Simulation summary

At the DFT (PBEsol) level, orthorhombic zirconium ruthenium silicide (Zr₂RuSi₂) (No. 71) shows an energy of formation of -1.0 eV/atom. According to DFT (PBEsol), Ba2Sb (I4/mmm) (remark: doubtful) has a density of states within about 0.4 eV of the Fermi level of 0.665 states/eV per atom. According to DFT-LDA, MgCdS2 (R3m) (-1.5% biaxial strain in the (0001) plane) has an energy relative to the unstrained cell of 3.651 meV/atom and a mean in-plane stress, positive in tension of -1.618 GPa. At the DFT-LDA level, trigonal rubidium thallium sulfide (RbTlS) (No. 156) shows a volume of 31 Å³/atom. At the HSE06 hybrid DFT level, monoclinic LiCuGa₂Se₃S (No. 8) shows a highest zone-centre vibration of the computed cell of 401.8 cm⁻¹ and an energy of mixing from LiCuGa2Se4 and LiCuGa2S4 in the I-42m structure of 3.421 meV/atom. At the r²SCAN+D3(BJ)-ATM level, orthorhombic YAgTeSe (No. 35) (remark: doubtful) shows a mean electronic relative permittivity of 9.066 and a long-wavelength refractive index (mean over directions) of 3.011. At the r2SCAN meta-GGA level, tetragonal potassium sodium copper oxide (KNa₂CuO₂) (No. 139) shows a calculated smallest direct gap of 2.568 eV. At the HSE06 hybrid DFT level, cubic lithium scandium carbide (LiScC) (No. 216) (+2% uniaxial strain along [111], other dimensions held) shows a calculated smallest direct gap of 1.693 eV. At the HSE06 hybrid DFT level, orthorhombic Au-Ag-Cu compound Au₂AgCu (No. 65) shows an energy of formation of 0.0 eV/atom. According to WC, YNi2GeAs (I4mm) (on the lattice of YNi2GeP) has a density of states within about 0.2 eV of the Fermi level of 0.435 states/eV per atom. At the optB88-vdW level, YCoSi (P4/nmm) shows a volume of 17 Å³/atom. According to r2SCAN meta-GGA, monoclinic KTlCu₄Nb₂S₈ (No. 6) (+2% biaxial strain in the (100) plane) has a calculated smallest direct gap of 1.766 eV.